We ran r2SCAN meta-GGA on NbNi4Al3 [R-3m] and found that its plasma frequency is 3.41 eV, its rms Fermi velocity is 3.05 ×10⁵ m/s, its resistivity times mean free path is 14.0 ×10⁻¹⁶ Ω m², its lowest plasma frequency is 3.26 eV, its highest plasma frequency is 3.69 eV and its resistivity times mean free path along best axis is 11.9 ×10⁻¹⁶ Ω m².